Calculated properties

Q: What does RPBE + defect scattering theory give for off-center Cl on Al's site in Al3V (I4/mmm) (the 4d Al site, D022 structure) (remark: not checked against measurements; only the initial slope, as a whole at.% may add far less; it's magnetic in only some functionals)?
A: The average residual resistivity per at.% over crystal directions, dilute limit is 307 μΩ cm per at.%.

Task: estimate the ωB97X-D3(BJ) result for gaseous Zr(OMe)2⁻ (doublet, anion of: dimethoxozirconium).
Answer: vibrational zero-point energy 2.215 eV

Task: estimate the PBEsol ΔSCF on r2SCAN+rVV10 geometries result for an O atom (bonded to C, and to 2 Cu of the surface) of intact adsorbed HCHO on clean Cu(111) (areal coverage of 1.14 per square nanometer).
Answer: binding energy of the O 1s photoemission line (zero at the Fermi level, calibrated using one measured line) 530.59 eV

Task: estimate the ωB97M-V//ωB97X-D3(BJ) result for the gas-phase dissociative ionization e⁻ + CH2C≡CH → C2H + CH2⁺ + 2 e⁻ (parent molecule: propargyl radical) (remark: not checked against measurements).
Answer: thermodynamic threshold (T = 0 K) 16.72 eV